Calculated properties

rock-salt MgO(100) with a hexagonal Ta₂GaC(0001) overlayer by r2SCAN+rVV10 (remark: this method failed a lab check: work of separation) → work of separation 0.893 J/m²
triclinic HfZrO₄(001) [baddeleyite (001)] with a cubic NaF(100) overlayer by r2SCAN+rVV10 → work of separation 0.739 J/m², shortest distance across 2.04 Å, interface dipole -2.24 eV
CsCl-type TlCl(110) with a cubic CuI(110) overlayer by r2SCAN+rVV10 → work of separation 0.261 J/m², shortest distance across 2.27 Å, interface dipole 0.469 eV
Pnnm CuSe2(010) on P63mc GaN(11-20) by r2SCAN+rVV10 (remark: this method failed a lab check: work of separation) → work of separation 0.800 J/m²
tetragonal Li₂CN₂(101) with a rock-salt NaI(100) overlayer by r2SCAN+rVV10 → work of separation 0.378 J/m², shortest distance across 2.48 Å, interface dipole 0.612 eV
Fm-3m LaH2(111) on Fm-3m SrF2(111) by r2SCAN+rVV10 (remark: this method failed a lab check: work of separation) → work of separation 1.09 J/m²
P4132 Ta3Al2C(100) on Fm-3m KI(100) by r2SCAN+rVV10 (remark: this method failed a lab check: work of separation) → work of separation 0.810 J/m²
hexagonal Re(10-10) with a monoclinic Nb₂Se(001) overlayer by r2SCAN+rVV10 → work of separation 2.59 J/m², shortest distance across 2.56 Å, contact potential -1.13 eV
cubic ZnGa₂O₄(110) with a cubic CdSe(110) overlayer by r2SCAN+rVV10 → work of separation 0.934 J/m², shortest distance across 2.29 Å, interface dipole -0.274 eV
cubic TiC(100) with a cubic ZrN(100) overlayer by r2SCAN+rVV10 → work of separation 1.74 J/m², shortest distance across 2.48 Å, contact potential -2.41 eV
rhombohedral Bi₄Te₃(10-14) with a zinc-blende AlSb(111)B overlayer by r2SCAN+rVV10 → work of separation 0.777 J/m², shortest distance across 2.61 Å, interface dipole 0.280 eV
cubic La₂O₃(110) with a cubic RbCl(110) overlayer by r2SCAN+rVV10 → work of separation 0.417 J/m², shortest distance across 2.81 Å, interface dipole 0.269 eV
tetragonal MgSiAs₂(001) with a rock-salt LiI(100) overlayer, coincidence cell 2 by r2SCAN+rVV10 → work of separation 0.302 J/m², shortest distance across 2.66 Å, interface dipole -1.46 eV
TiO₂(100) (P4₂/mnm) with an orthorhombic CaTiO₃(100) overlayer by r2SCAN+rVV10 → work of separation 1.52 J/m², shortest distance across 1.84 Å, interface dipole -1.68 eV
tetragonal TaO₂(101) with a fcc Ag(111) overlayer, coincidence cell 2 by r2SCAN+rVV10 → work of separation 1.35 J/m², shortest distance across 2.46 Å, contact potential 1.13 eV
orthorhombic AlInN₂(010) [wurtzite (10-10)] with a rhombohedral Al₂O₃(01-12) overlayer by r2SCAN+rVV10 → work of separation 1.39 J/m², shortest distance across 1.97 Å, interface dipole -0.186 eV
P213 PtAl(100) on Fm-3m K2Te(111) by r2SCAN+rVV10 (remark: this method failed a lab check: work of separation) → work of separation 0.659 J/m²
orthorhombic Rb₂PtS₂(001) with a rock-salt KF(100) overlayer by r2SCAN+rVV10 → work of separation 0.436 J/m², shortest distance across 2.85 Å, interface dipole 1.46 eV
hexagonal GaN(11-20) with a tetragonal Zr₅Te₄(110) overlayer by r2SCAN+rVV10 (remark: this method failed a lab check: work of separation) → work of separation 1.35 J/m²
tetragonal PbTiO₃(100) with a cubic KTaO₃(110) overlayer, coincidence cell 2 by r2SCAN+rVV10 → work of separation 1.22 J/m², shortest distance across 2.02 Å, interface dipole -1.61 eV
hexagonal ZnO(11-20) with a rhombohedral InF₃(01-12) overlayer by r2SCAN+rVV10 → work of separation 1.74 J/m², shortest distance across 2.04 Å, interface dipole 1.21 eV
cubic TlBr(110) with a fcc Au(110) overlayer by r2SCAN+rVV10 (remark: this method failed a lab check: work of separation) → work of separation 0.862 J/m²
monoclinic MnPS₃(001) with a cubic HfO₂(111) overlayer by r2SCAN+rVV10 → work of separation 0.408 J/m², shortest distance across 3.29 Å, interface dipole 0.519 eV
trigonal CaZn₂P₂(0001) with a cubic Mo₃Si(111) overlayer by r2SCAN+rVV10 (remark: this method failed a lab check: work of separation) → work of separation 3.18 J/m²